Calculated properties

formula; symmetry; case; functional; remark; Fermi contact hyperfine coupling of ⁵³Cr [MHz]; ⁵³Cr dipolar hyperfine coupling A_dip (A∥ = A_iso + 2A_dip) [MHz]
alpha-Al2O3; R-3c; Cr on Al's site, charge +2, spin 1/2, about C1 symmetry, nucleus: Cr with 6 O at 1.68 to 1.98 Å, part of the defect and with the most spin; PBEsol on HSE06 geometries; "transition-metal guests' couplings missed their lab check; the orbital term is left out, and may be large"; 27.8; 24.5
diamond cubic Si; Fd-3m, No. 227; chromium–gallium defect pair (Cr_{i}–Ga_{Si}), charge +1, spin 2, about Cs symmetry, nucleus: Cr with 1 Ga at 2.46 Å and 9 Si at 2.52 to 2.82 Å, part of the defect and with the most spin; PBEsol on HSE06 geometries; "transition-metal guests' couplings missed their lab check; the orbital term is left out, and may be large"; 14.2; -2.31
rock-salt MgO; -; magnesium-site chromium, charge +2, spin 1, about C2h symmetry, nucleus: Cr with 6 O at 1.92 to 1.99 Å, part of the defect and with the most spin; PBEsol on HSE06 geometries; "transition-metal guests' couplings missed their lab check; the orbital term is left out, and may be large"; 27.7; -12.4
wurtzite GaN; P6_3mc, No. 186; gallium-site chromium, charge -1, spin 2, about C3v symmetry, nucleus: Cr with 4 N at 2.02 to 2.10 Å, part of the defect and with the most spin; HSE; "transition-metal guests' couplings missed their lab check; the orbital term is left out, and may be large"; 22.1; 6.67